Computed values

When silicon replacing arsenic (SiAs) (next to 6 Zr) in ordered Zr₀.₅Ti₀.₅As (P6̄m2) (on 1 of 16 sublattice sites) is calculated with DFT-PBEsol, the substitution energy E_sub is 1.17 eV.

We ran DFT-PBEsol on oxygen replacing nitrogen (ON) (next to 6 Zr) in Hf₂Zr₂CN₃ (R3m) (on 1 of 12 sublattice sites) (remark: doubtful) and found that its substitution energy E_sub is -1.65 eV.